Task: estimate the PET-OMAD-S (machine-learned potential) result for a neutral rhodium-site vacancy (5-fold site) in GaLa₂Rh₃Si₄ [P-4m2] (pure-element reservoirs, 30-atom supercell).
Answer: ΔEf 2.06 eV

Q: What does OFR2 give for IrLa₆Sn₂ [P-62m]?
A: The density of states within about 0.2 eV of the Fermi energy is 1.393 states/eV per atom.